an ordered Hg0.5Zn0.5Se(100) slab (#33) (14.3 Å thick) was studied in HSE06, where its EA equals 4.51 eV. Within HSE06, the (001) face of Sr2Pb intermetallic (#62) (10.1 Å thick) is found to have an EA of 2.48 eV. a GaAl4P2Sb3(010) slab (#8) (6.2 Å thick) was studied in HSE06, where its EA equals 4.81 eV. an ordered BaS0.25Se0.75(11-20) slab (#166) (6.9 Å thick) was studied in HSE06, where its EA equals 2.07 eV. Within TM, a SrSeO3(100) slab (#62) (6.2 Å thick) (remark: doubtful: the run may have ended in a false, metastable or unconverged electronic or spin state) is found to have an EA of 2.11 eV. Within HSE06, a sheet of TlHCl2 (P21/m) (1 layer) is found to have an EA of 3.12 eV. A sheet of MnSn2O2Cl2 was studied in PBEsol, where its EA equals 3.67 eV. The (010) face of francium lithium arsenide (FrLi2As) (#59) (17.6 Å thick) was studied in HISS, where its EA equals 1.76 eV.